1. dehydrated surface of amorphous SiO2 bearing strained, exposed Si centers and 1.4 free OH groups per square nanometer, HfCl4 adsorbed on a full inhibitor layer of aniline (bound by aniline → C6H6N* + H*; 1.4 per nm²), 1.45 nm² of surface per supercell: transition-state theory on ωB97M-V//r2SCAN+rVV10 (remark: not checked against measurements; one patch of a glass that a learned potential made; the slab has a lower form; with estimated vibrations) molecular desorption activation energy from the local Arrhenius slope at 250 °C 1.36 eV, 150 °C rate constant for desorption as the intact molecule, as log10(k/s⁻¹) 1.8, 250 °C rate constant for desorption as the intact molecule, as log10(k/s⁻¹) 4.9, 350 °C rate constant for desorption as the intact molecule, as log10(k/s⁻¹) 7.0